DFT results

We ran PW6B95-D3(BJ)//ωB97X-D3(BJ) on the intermediate complex on the reactant side of the transition state for the gas-phase insertion SiCl(CH3)3 + SiHCl → CH3Si(CH3)2SiHCl2 (singlet) (remark: not checked against measurements) and found that its 298 K enthalpy referenced to the isolated reactants is -38.4 kJ mol⁻¹.
When oxygen vacancy (V_O) in the vicinity of the SiO2/Ge(001) interface (5.3 Å into the amorphous SiO2 from interface 2, at a site bonded to 2 Si) is calculated with HSE06 (remark: one site in one model; one charge is only metastable; this method missed its lab check), the offset ΔQ of the potential energy minima in the configuration coordinate diagram, +2/+1 is 3.9 amu^½ Å.
When an interstitial Fe atom (Fe(i)) in β-Ga2O3 (charge +3, 5 unpaired electrons, no free-carrier scattering, 1e20 defects/cm³) is calculated with r2SCAN + T-matrix and Boltzmann transport (remark: this method missed its lab check on dopants that give free carriers; the defect's scattering is probably a little low; leaves out scattering by the defect's spin or reorientation; the longest shear waves are probably too slow), the defect contribution to the mean phonon scattering rate at 1 THz is 2.4 ns⁻¹.
When cation-codoped polar orthorhombic HfO2 containing Y (3.12% of cation sites) and P (3.12% of cation sites) (stress-free, one quasi-random Hf30YPO64 cell) is calculated with HSE06 on r2SCAN+rVV10 geometries (remark: not checked against measurements), the computed band gap Eg (counting any defect levels) is 5.89 eV.